First-principles data

Formula & Space group & System & Method & Theoretical energy band gap [eV] \\
\hline
C6H12S2 & P-1 & at 1 GPa & GW (G0W0@HSE06) & 5.11 \\
Sr₂NbN₃ & #15 & - & DFT-PBEsol & 2.27 \\
Na₄GaBr₅ & #12 & - & B3PW91 & 4.72 \\
C₄H₆N₂Te₂Ge & #59 & external pressure of 1 GPa & HSE06+D3 & 3.32 \\